First-principles data

[r2SCAN meta-GGA] H diffusion along the Σ3(111)[1-10] symmetric tilt GB in fcc Al (remark: this method missed its lab check): segregation energy relative to the most stable site in bulk Al (negative = favourable) = -0.03 eV